{"formula": "ScAl7N8", "sg": "Cm", "case": "interstitial P, an ordered alloy", "xc": "r2SCAN meta-GGA", "remark": "the guest may have taken a host atom's site; this charge state isn't settled", "shortest P–N bond length, q = +5 [Å]": 1.65, "shortest P–Al bond length, q = -3 [Å]": 2.19}
{"formula": "silicon carbodiimide nitride (Si2CN4)", "sg": "Aea2", "case": "P_C", "xc": "HSE06 hybrid DFT", "remark": "this charge state isn't settled", "shortest P–N bond length, q = +1 [Å]": 1.49, "off-center distance of the P dopant, charge state +1 [Å]": 0.63, "shortest P–N bond length, q = 0 [Å]": 1.53, "off-center distance of the P dopant, charge state 0 [Å]": 0.55, "shortest P–N bond length, q = -1 [Å]": 1.58, "off-center distance of the P dopant, charge state -1 [Å]": 0.69}
{"formula": "c-boron nitride", "case": "P_i", "xc": "DD-RSH-CAM", "remark": "the guest may have taken a host atom's site", "shortest P–N bond length, q = +3 [Å]": 1.68, "shortest P–N bond length, q = +1 [Å]": 1.68, "shortest P–N bond length, q = 0 [Å]": 1.68}
{"formula": "α-silicon nitride", "case": "P_N, 6c site, 3-fold coordinated by silicon, average site–Si distance 1.73 Å", "xc": "r2SCAN meta-GGA", "shortest P–N bond length, q = +2 [Å]": 1.96, "off-center distance of the P dopant, charge state +2 [Å]": 0.96, "shortest P–Si bond length, q = +1 [Å]": 2.11, "off-center distance of the P dopant, charge state +1 [Å]": 0.55, "shortest P–Si bond length, q = 0 [Å]": 2.07, "off-center distance of the P dopant, charge state 0 [Å]": 0.64}